DFT results

crystal & space group & case & method & remark & result \\
\hline
Ca₂CoPt₃Si₄ & P-4m2 & neutral Si-site vacancy (site 1 of 3), calculated in a cell of 30 atoms & HSE06 & doubtful: the cells may be in different spin or electronic states, so their differences needn't come from the stated change & near-Fermi-level density of states (DOS, window half-width ≈ 0.4 eV) 0.371 states/eV per atom; spin polarisation near the Fermi level 2.36 %; net magnetic moment of the simulation cell (spin only) 4.957 Bohr magnetons; max. atomic spin moment ms 1.796 Bohr magnetons \\
Ba2Pd4SnSb3 & C222 & Pt substituting for Pd (site 2 of 3), 1 in 12 & PBEsol+DMFT & - & largest lasting magnetic moment of any d shell in the paramagnetic regime 0.025 Bohr magnetons; largest instantaneous d-shell magnetic moment 0.669 Bohr magnetons \\